MAX-phase Ta2GaC, Pd_Ta, 1 in 16 by DFT-r2SCAN → density of states within about 0.4 eV of the Fermi level 0.357 states/eV per atom
AuCu4 (space group I4/mmm) by EAM (force field) (remark: doubtful: it relaxed to a cell whose proportions differ from the given one's by over 8%) → volume 13 Å³/atom
Zr6NO (space group P-31c), neutral Vac_O, 32-atom cell by DFT-r2SCAN → density of states within about 0.4 eV of the Fermi level 0.675 states/eV per atom
ScTiP (space group P4/nmm) by DFT-HSE06 → theoretical band gap 0.0 eV
FeNbO4 (space group C2/m) by PBEsol+DMFT (remark: not the ground state) → largest lasting moment of a d shell in the paramagnet 4.692 μB, largest instantaneous moment of a d shell 4.722 μB
Cd3Zn2S3Te2 (space group I-4m2) by DFT-PBEsol → elastic constant C13 48.19 GPa, elastic constant C33 72.53 GPa, elastic constant C44 25.77 GPa, Poisson's ratio (Hill average) 0.344, longitudinal speed of sound in a polycrystal 3.956 km/s, transverse speed of sound in a polycrystal 1.927 km/s
W3Mo2S5Se5 (space group Cm), 2D form, 1 layer by rVV10 → electron effective mass 0.46 m_e
Zr5C2N3 (space group I4/mmm), neutral Vac_C, 50-atom cell by BEEF-vdW → density of states within about 0.4 eV of the Fermi level 0.272 states/eV per atom
Tl3CdBi (space group P2_1/m) by DFT (LDA) → density of states within about 0.4 eV of the Fermi level 0.443 states/eV per atom
Ru2As3P (space group Pm), Re substituting for Ru (next to 5 As and 1 P), 1 in 8 by DFT (LDA) (remark: doubtful: the moment doesn't fit the electron count, so bands are partly filled on this k-mesh) → net spin moment of the cell 0.602 μB, largest spin moment on one atom 0.302 μB
cubic diindium trioxide, Ni_In (site 1 of 2), 1 in 16 by DFT-PBEsol (remark: doubtful) → substitution energy 3.1 eV
ceria (ceric oxide) (space group Fm-3m), Si_O, 1 in 32 by DFT-PBEsol → net spin moment of the cell 4 μB, largest spin moment on one atom 0.282 μB